crystal, symmetry, system, functional, remark, result
TiAg, I41/amd, -, r2SCAN meta-GGA, -, energy relative to the P4/mmm phase -58.22 meV/atom; VRH Poisson's ratio 0.326; polycrystalline P-wave velocity 4.768 km/s; transverse elastic wave velocity in the polycrystal 2.424 km/s; θD from the mean sound velocity 312.9 K
Sc5In3, No. 65, -, DFT-LDA, doubtful: it includes the strain energy of another functional's geometry, energy relative to the P4/mmm phase -7.10 meV/atom
ThPb, No. 166, -, WC, doubtful: it includes the strain energy of another functional's geometry, energy relative to the P4/mmm phase 97.07 meV/atom
Au2CdZn, P4/mmm, started as Cmmm, SCAN, doubtful: it includes the strain energy of another functional's geometry, energy relative to the P4/mmm phase 50.85 meV/atom